At the VASP (PBEsol with hybrid band edges) level, SnSe, doped with 10^20.2 cm⁻³ Na, grown at 550 °C with anion share 1 (remark: in holes, at the solubility limit) shows a log₁₀ of the upper limit on doping in cm⁻³ of 20.16.
At the r2SCAN+rVV10 level, intermetallic ThNi2 in P6/mmm shows a magnetization M of 0.00 Bohr magnetons per atom.